Calculated properties

Formula & Space group & Case & Functional & Remark & Result \\
\hline
Sn4SiGe3 & Cm & - & HSE06 & doubtful: it includes the strain energy of another functional's geometry & mixing energy relative to SnGe and SnSi in the Imm2 structure 7.814 meV atom⁻¹ \\
Ga2Al3PSb4 & R3m & (11-20) surface, 6.4 Å film & r2SCAN & - & surface energy γ 0.64 J/m^2 \\